Calculated properties

With LDA on PBEsol geometries, we obtain for randomly placed Si vacancies in orthorhombic ScSi (scandium monosilicide) (#63) (12% of Si sites or 6.2 defects per 100 total sites, initial magnetic moments parallel) (remark: from only two cells; relaxed without spin) a mean size of an atom's magnetic moment of 0.00 μB and a largest size of an atom's magnetic moment of 0.00 μB.